Calculated properties

| Crystal | Space group | Method | Result |
|---|---|---|---|
| tetragonal LaRuAsF | No. 129 | r²SCAN | average atomic basin volume of lanthanum from Bader analysis 20.1 Å³; average atomic basin volume of ruthenium from Bader analysis 17.4 Å³; average atomic basin volume of arsenic from Bader analysis 21.1 Å³; average atomic basin volume of fluorine from Bader analysis 13.2 Å³ |
| rhombohedral BaIrCu$_2$ | No. 166 | r²SCAN | average atomic basin volume of barium from Bader analysis 27.9 Å³; average atomic basin volume of iridium from Bader analysis 27.3 Å³; average atomic basin volume of copper from Bader analysis 15.5 Å³ |
| cubic CdSc$_2$S$_4$ | No. 227 | r²SCAN | average atomic basin volume of cadmium from Bader analysis 20.4 Å³; average atomic basin volume of scandium from Bader analysis 10.1 Å³; average atomic basin volume of sulfur from Bader analysis 28.9 Å³ |
| orthorhombic Fe$_6$Ni$_5$Rh | No. 65 | r²SCAN | average atomic basin volume of iron from Bader analysis 10.7 Å³; average atomic basin volume of nickel from Bader analysis 11.7 Å³; average atomic basin volume of rhodium from Bader analysis 15.7 Å³ |
| Rb3ScF6 | Fm-3m | r²SCAN | average atomic basin volume of rubidium from Bader analysis 27.4 Å³; average atomic basin volume of scandium from Bader analysis 8.0 Å³; average atomic basin volume of fluorine from Bader analysis 17.9 Å³ |
| FrBi2Cl7 | Cmmm | r2SCAN+rVV10 | average atomic basin volume of francium from Bader analysis 43.4 Å³; average atomic basin volume of bismuth from Bader analysis 19.5 Å³; average atomic basin volume of chlorine from Bader analysis 31.9 Å³ |
| Ba8Ag5Au | I-4 | r²SCAN | average atomic basin volume of barium from Bader analysis 33.7 Å³; average atomic basin volume of silver from Bader analysis 46.1 Å³; average atomic basin volume of gold from Bader analysis 46.5 Å³ |
| monoclinic Na$_2$AuNpO$_6$ | No. 12 | r²SCAN | average atomic basin volume of sodium from Bader analysis 8.7 Å³; average atomic basin volume of gold from Bader analysis 20.1 Å³; average atomic basin volume of neptunium from Bader analysis 13.5 Å³; average atomic basin volume of oxygen from Bader analysis 15.1 Å³ |